Fe2CuSe4 (C2/m) by HSE06 (remark: doubtful: the cell isn't fully relaxed) -> computed band gap 0.00 eV
Y5Cu4Ga (P4/mmm) by r²SCAN -> lattice constant a 3.484 Å, lattice constant c 17.46 Å, density 6.022 g/cm³, mean distance to the nearest neighbour 3.009 Å, shortest distance from Cu to its first shell of neighbours 2.998 Å, longest distance from Cu to its first shell of neighbours 3.015 Å
Mo2HfS8 (P-3m1) by r2SCAN+D3(BJ) -> volume 24.9 Å³/atom
InAgGeSe4 (I-4) by HSE06 -> electron effective mass 0.17 m_e
NiCo2Nb3Si3 (P3m1) by MACE-MPA-0 (machine-learned potential) (remark: without LO-TO splitting) -> highest zone-center phonon 285 cm-1
TlAg2NaSe2 (P-3m1) by GAM -> elastic constant C44 6.80 GPa, Poisson's ratio (Hill average) 0.354, longitudinal speed of sound in a polycrystal 2.426 km/s, transverse speed of sound in a polycrystal 1.153 km/s, elastic Debye temperature 126.9 K
UCoGa5 (P4/mmm) by r²SCAN -> formation energy -0.31 eV/atom
Nb4AgCu3O12 (P1), pressure: 7.5 GPa by HSE06 -> computed smallest direct gap 2.099 eV
V2ZrHfO8 (P422) by PBEsol -> volume 10.2 Å³/atom
PtPd5 (P-62m) by HSE06 -> volume 15.0 Å³/atom
AuPd2CuSn2 (P3m1), -0.5% uniaxial strain along [1-100] by r²SCAN (remark: doubtful: the cells may differ in a second way, such as a distortion that only some of them made, so their differences needn't come from the stated change) -> shortest distance from Cu to its first shell of neighbours 2.673 Å
Ga5N4Sb (R3m) by HSE06 -> computed band gap 0.00 eV
Al2Pt2CoCrTi2 (Pmmm) by PBEsol -> density of states within about 0.4 eV of the Fermi level 0.550 states/eV per atom, spin polarisation near the Fermi level 7.75 %, largest spin moment on one atom 0.767 μB, energy relative to the P-4m2 order 45.14 meV/atom
C4H10Br2CuN10 (P-1), at 2 GPa by rVV10 (remark: doubtful) -> hole mass (harmonic mean over directions) 4.457 m_e
Pd4Cu3Sn2 (C2/m) by PBEsol -> volume 14.7 Å³/atom
MnSr2O3 (C2/c), ε_biax = -2% in the (001) plane by r²SCAN (remark: not the ground state) -> computed band gap 1.05 eV
AlIn3Sb2As2 (P3m1) by PBEsol (remark: without LO-TO splitting) -> highest zone-center phonon 340 cm-1
NbSeS (R-3m) by rev-vdW-DF2 -> density of states within about 0.2 eV of the Fermi level 0.619 states/eV per atom
Y4SeS4 (C2/m), on the lattice of Sc4SeS4 by r²SCAN -> density of states within about 0.2 eV of the Fermi level 0.294 states/eV per atom
NpH3 (P-3m1), ε_biax = +3.6% in the (0001) plane by MACE-MPA-0 (machine-learned potential) (remark: doubtful) -> volume 10.6 Å³/atom
Pt2PSb2Cl (P21) by HSE06 -> computed band gap 0.00 eV
PtGaAlTl6O8 (F-43m) by B3PW91 -> computed band gap 1.90 eV
2H-NbSe2, +4.5% [1-100] uniaxial strain, lateral dimensions fixed by LDA -> density of states within about 0.2 eV of the Fermi level 1.007 states/eV per atom
Sc2Sb4O8BrCl (I4/mmm) by rSCAN -> volume 15.0 Å³/atom
Ni3MgO4 (Pm-3n) by CHGNet 0.3.0 (machine-learned potential) -> lowest optical phonon at the zone centre (negative if imaginary) -250.6 cm⁻¹
CsBiS2 (R3m), on the lattice of RbBiS2 by WC -> electron effective mass 0.22 m_e
FeB2 (P6/mmm) by PBEsol -> density of states within about 0.2 eV of the Fermi level 0.648 states/eV per atom, mean Fermi velocity 3.402 10⁵ m/s, spin polarisation near the Fermi level -46.91 %, shear modulus (Hill average) 144.0 GPa, Young's modulus (Hill average) 374.2 GPa, elastic constant C11 588.6 GPa
Se (Cmcm) by rev-vdW-DF2 -> onset of strong absorption (10 per μm) 1.153 eV, reflectance at 589 nm 48.50 %, refractive index at 589 nm 4.397, extinction coefficient at 589 nm 2.241, refractive index at 193 nm 2.145, extinction coefficient at 193 nm 0.960 [observed: Se (red amorphous): refractive index = 2.92]
CrCu2GeSe4 (I-42m), under biaxial strain of +3% in the (001) plane, other dimensions fixed by PBEsol -> density of states within about 0.2 eV of the Fermi level 0.453 states/eV per atom, spin polarisation near the Fermi level 77.76 %, largest spin moment on one atom 3.310 μB, energy relative to the unstrained cell 15.91 meV/atom, mean in-plane stress, positive in tension 3.896 GPa
Al4NiPtCu2 (P4/mmm) by r²SCAN -> lattice constant a 5.879 Å, lattice constant c 3.001 Å, density 7.826 g/cm³, mean distance to the nearest neighbour 2.532 Å
Sn3GeO8 (Pmmm), ε_biax = -1% in the (010) plane by LDA -> hole mass (harmonic mean over directions) 1.579 m_e
Cu3Ir2Ni (Pmmm) by LDA -> formation energy 0.12 eV/atom